Simulation summary

| Crystal | Space group | Case | Functional | Remark | Activation energy of diffusion with equilibrium vacancies, Co-rich [eV] | Activation energy of diffusion with equilibrium vacancies, Si-rich [eV] |
|---|---|---|---|---|---|---|
| cubic cobalt silicide CoSi2 | Fm-3m | vacancy-mediated rhodium diffusion, Co-site species + V_Co pair, chemical-potential range cut off by elemental precipitation or spontaneous vacancies, stability against other compounds not imposed | r²SCAN | this method missed its lab check; an upper bound; diffusion in real samples may be far faster | 4.51 | 3.28 |